Computed values

r2SCAN predicts that the positive Frank partial dislocation in cubic germanium (Fd-3m, no. 227) (Burgers vector 1/3⟨111⟩, line along ⟨110⟩, fault plane (111), core structure: 5/7 ring, with every atom fourfold, dipole array with cores 20 Å apart) (remark: not checked against measurements; the cell has little or no gap, so it may not be converged) has a core energy (core radius b) of 0.666 eV/Å and a line energy (core, elastic and stacking fault parts) of 0.947 eV/Å.

r2SCAN predicts that the 30° partial dislocation of Shockley type in cubic carbon (Fd-3m, no. 227) (Burgers vector 1/6⟨112⟩, line along ⟨110⟩, glide plane (111), core structure: glide set, with its core atoms paired along the line, dipole array with cores 11 Å apart) (remark: not checked against measurements) has a core energy (core radius b) of 0.468 eV/Å, a line energy (core, elastic and stacking fault parts) of 1.567 eV/Å, a prelogarithmic elastic factor of 0.580 eV/Å and an excess volume per unit length of 1.1 Å³/Å.

r2SCAN predicts that the 90° partial dislocation of Shockley type in cubic boron phosphide (F-43m, no. 216) (Burgers vector 1/6⟨112⟩, line along ⟨110⟩, glide plane (111), core structure: glide set, with the single-period reconstruction, dipole array with cores 16 Å apart) (remark: not checked against measurements; the cell has little or no gap, so it may not be converged) has a core energy (core radius b, mean of the B and P cores) of 0.430 eV/Å and a line energy (core, elastic and stacking fault parts, mean of the B and P cores) of 1.165 eV/Å.

r2SCAN gives the perfect 60° dislocation in ZnTe (F-43m) (Burgers vector 1/2⟨110⟩, line along ⟨110⟩, glide plane (111), lowest core structure found, dipole array with cores 20 Å apart) (remark: not checked against measurements; a split core, whose energy depends on the cell; depends a little on where the elastic correction puts the line) a core energy (core radius b, mean of the Te and Zn cores) of 0.278 eV/Å.

r2SCAN gives the vacancy Frank partial in cubic gallium phosphide (F-43m, no. 216) (b = 1/3⟨111⟩, line direction ⟨110⟩, stacking fault on (111), lowest-energy core structure found, dislocation dipole array with core separation 17 Å) (remark: not checked against measurements; a split core, whose energy depends on the cell) a core energy (core radius b, mean of the Ga and P cores) of 0.780 eV/Å and a line energy (core, elastic and stacking fault parts, mean of the Ga and P cores) of 1.035 eV/Å.

r2SCAN predicts that the 90° 1/3⟨1-100⟩ partial dislocation on the basal plane in hexagonal zinc oxide (P63mc, no. 186) (Burgers vector 1/3⟨1-100⟩, line along ⟨11-20⟩, glide plane (0001), core structure: glide set, unreconstructed, dipole array with cores 15 Å apart) (remark: not checked against measurements; the cell has little or no gap, so it may not be converged) has a core energy (core radius b, mean of the O and Zn cores) of 0.478 eV/Å and a line energy (core, elastic and stacking fault parts, mean of the O and Zn cores) of 0.755 eV/Å.

PBEsol predicts that the Lomer edge dislocation in Al (Fm-3m) (Burgers vector 1/2⟨110⟩, line along ⟨110⟩, glide plane (001), core structure: compact, dipole array with cores 42 Å apart) (remark: not checked against measurements; the shear moduli aren't converged) has a core energy (core radius b) of 0.271 eV/Å and a prelogarithmic elastic factor of 0.199 eV/Å.

PBEsol gives the 1/2⟨111⟩ pure edge dislocation in cubic niobium (Im-3m, no. 229) (b = 1/2⟨111⟩, line direction ⟨112⟩, slip plane (110), periodic dislocation dipole, core separation 25 Å) (remark: not checked against measurements) a core energy (core radius b) of 0.415 eV/Å, a line energy (core and elastic parts) of 0.649 eV/Å, a prelogarithmic elastic factor of 0.170 eV/Å and an excess volume per unit length of 1.6 Å³/Å.